CuSO$_{4}$·H$_{2}$O (P$\bar{1}$, #2) / HSE06 / sizes of the largest moments within atomic spheres (Cu) 0.80 μB
CaZn(SO$_{4}$)$_{2}$ (C2/m, #12) / r2SCAN / energy above hull 16 meV/atom / cohesive energy 4.65 eV/atom / density 3.34 g/cm³
CaGeF$_{6}$ (R$\bar{3}$, #148) / r2SCAN / hole mass (in the ab plane) 46 m_e / hole mass (along c) 30 m_e
KGd(CO$_{3}$)$_{2}$ (C2/c, #15) / r2SCAN / hole mass (at 29° from the normal to the ab plane) 2.5 m_e / hole mass (along b) 3.4 m_e / hole mass (at 29° from a) 19 m_e
Rb$_{2}$SiTe$_{3}$ (C2/m, #12) / r2SCAN+rVV10 / energy above hull 10 meV/atom / cohesive energy 3.12 eV/atom / density 4.01 g/cm³ / formation energy with spin-orbit coupling -0.786 eV/atom
C$_{10}$H$_{12}$O$_{14}$Y$_{2}$ (P$\bar{1}$, #2) / HSE06 / calculated band gap 5.49 eV
warwickite MgGaO(BO$_{3}$) / r2SCAN / r2SCAN gap without the coupling 4.13 eV
CoTeSe$_{2}$ (C2/m, #12) / r2SCAN / mean Bader charge (Co) 0.59 e / mean Bader charge (Te) 0.22 e / mean Bader charge (Se) -0.41 e
C10H10O2S2 (C2/c) / r2SCAN+rVV10 / nearest neighbours (C–H) 1.08 Å / nearest neighbours (C–O) 1.36 Å / nearest neighbours (C–S) 1.71 Å
La$_{2}$Ir$_{3}$PtGa$_{4}$ intermetallic (P$\bar{4}$m2, #115) / r2SCAN / field gradient Vzz (La) 3.51 ×10²¹ V/m² / field gradient's asymmetry (La) 0.30 / quadrupole coupling size (La) 17.5 MHz / highest NQR line (La) 3.71 MHz
CsAmCl$_{3}$ (cesium americium chloride) (P4/mbm, #127) / r2SCAN+rVV10 / sizes of spin moments (with spin-orbit coupling, Am) 6.34 μB / net spin moment (with spin-orbit coupling) 6.86 μB per formula unit
CaYAu2 (P4/mmm) / r2SCAN / colour CIELAB (L*) 72 / colour CIELAB (a*) 17 / colour CIELAB (b*) 16 / colour CIELAB (C*) 23
C$_{7}$H$_{9}$NO$_{3}$ (P2$_{1}$2$_{1}$2$_{1}$, #19) / HSE06 / calculated band gap 4.02 eV
NaRa$_{3}$PdO$_{6}$ (sodium radium palladium oxide) (R$\bar{3}$c, #167) / r2SCAN / volume 17.0 Å³ per atom
Ta$_{5}$Al$_{3}$C (tantalum aluminum carbide) (P6$_{3}$/mcm, #193) / r2SCAN / interband ε2 (3 eV) 15 / interband ε2 (5 eV) 9.0
MgNi$_{3}$Si$_{2}$ (magnesium nickel silicide) (P6/mmm, #191) / r2SCAN / states at the Fermi level per eV per atom of its element (Ni 3d) 0.67 / states at the Fermi level per eV per atom of its element (Si 3p) 0.36
K$_{2}$CdCl$_{4}$ (potassium cadmium chloride) (Pbam, #55) / r2SCAN+rVV10 shifted to the HSE06 gap / refractive index at 589 nm (along a) 1.69 / refractive index at 589 nm (along b) 1.70 / refractive index at 589 nm (along c) 1.70
AuAsOSe (P2$_{1}$, #4) / r2SCAN / mean Bader charge (Au) 0.03 e / mean Bader charge (As) 1.40 e / mean Bader charge (O) -1.21 e / mean Bader charge (Se) -0.22 e
NaBrO4·H2O (C2/c) / r2SCAN shifted to the HSE06 gap / onset of direct absorption at 1 per μm 6.14 eV / calculated onset above band gap 0.47 eV / onset of direct absorption at 10 per μm 6.93 eV / direct absorption at 589 nm 0.00 per μm / efficiency of an ideal solar cell 0.5 μm thick by direct absorption 0.0 %
Nb$_{6}$Ni$_{7}$ intermetallic (R$\bar{3}$m, #166) / r2SCAN / volume 13.7 Å³ per atom
BaPtS$_{3}$ (barium platinum sulfide) (P6$_{3}$/mmc, #194) / r2SCAN / electron density of states mass 1.5 m_e / effective density of conduction states at 300 K 4.6e+19 per cm³ / distance to the next conduction band 0.31 eV / hole mass 1.3 m_e / hole density of states mass 1.6 m_e / effective density of valence states at 300 K 5.3e+19 per cm³
Fr$_{3}$Mn$_{2}$Cl$_{8}$ (francium manganese chloride) (C2/m, #12) / HSE06 / calculated gap of one spin 6.18 eV
TlErP$_{2}$Se$_{6}$ (P2$_{1}$, #4) / r2SCAN+rVV10 / bulk over shear modulus 1.87 / longitudinal sound speed 2.95 km/s / transverse sound speed 1.65 km/s / mean sound speed 1.83 km/s / Debye temperature 185 K / minimum lattice thermal conductivity 0.40 W/(m K)
V$_{4}$Pd$_{5}$ intermetallic (I4/mmm, #139) / r2SCAN / shear modulus 67.9 GPa / Young's modulus 179 GPa / Poisson ratio 0.32 / density 9.40 g/cm³ / hydrostatic bulk modulus 165 GPa / universal anisotropy index 0.97